Al2AsSb (space group P-4m2, #115), Pd on the Al site, ordered phase of the alloy
functional: DD-RSH-CAM
upper limit of the stable charge-state range: 1 e

zinc-blende SZn (space group F-43m, #216), N on the S site, charge -1, Td symmetry, local vibrational mode: the 2nd highest of 2, mostly of atoms other than the defect's N, in a phonon gap
functional: RPBE at r2SCAN's lattice
remark: its lab check passed, but had no case like this
vibrational wavenumber in the harmonic approximation using a cell with 64 sites and a single k point: 238 cm⁻¹